DFT results

| Crystal | Space group | Case | Method | Result |
|---|---|---|---|---|
| ZnMgSSe | P3m1, No. 156 | (11-20)-oriented surface, 8.1 Å film | HSE06@PBE | calculated band gap 3.6 eV |
| ZrGeO4 | I-4m2, No. 119 | (100)-oriented surface, 7.7 Å film | PBEsol | calculated smallest direct gap 2.827 eV |
| Cd3ZnSe2Te2 | Cmm2 | - | Stillinger-Weber (force field) | shear modulus (Hill average) 25.11 GPa; Young's modulus (Hill average) 64.82 GPa; Poisson's ratio (Hill average) 0.290; longitudinal speed of sound in a polycrystal 3.839 km/s; transverse speed of sound in a polycrystal 2.086 km/s; elastic Debye temperature 224.6 K |
| Ti2CN | R-3m | (10-10) surface, 5.2 Å film | PBEsol | surface energy 3.9 J/m2 |
| Mo-Al compound Mo3Al | Immm, No. 71 | - | PBE | energy of formation -0.1 eV/atom |
| tin phosphide (SnP) | - | (100) film, about 12 Å thick, with Al for the outermost Sn | PBEsol | work function 4.7 eV |
| tin platinum selenide (SnPt2Se6) | P-3m1, No. 164 | In replacing Pt, 25% In | rSCAN | density of states within about 0.4 eV of the Fermi level 0.252 states/eV per atom |
| WNbSe3Te | P3m1, No. 156 | neutral W-site vacancy, 24-atom cell | PBE+D3(BJ) | mean outward shift of the defect site's first shell of neighbours 0.017 Å; largest shift of a host atom 0.077 Å |